Calculated properties

[r2SCAN ΔSCF on r2SCAN+rVV10 geometries] SiO2(101) (α-cristobalite, single SiOH: 4.9 nm⁻²), C atom (in CH2Zn; bonded to 2 H and Zn) of the adsorbed product of the step O-ZnMe* + H → O-Zn(CH2)* + H2 (earlier: ZnMe2 binds at O-H and loses Me as CH4), coverage 0.61 per nm² (remark: not checked against measurements; the product may have lower forms; less sure, as electrons probably drifted into a level that the hole pulls down; about the mean of a spin-split line): core-level C 1s binding-energy shift (relative to C bonded to 3 H and Zn in gaseous ZnMe2) = 0.54 eV, final-state (screening) part of the C 1s shift (relative to C bonded to 3 H and Zn in gaseous ZnMe2) = -0.54 eV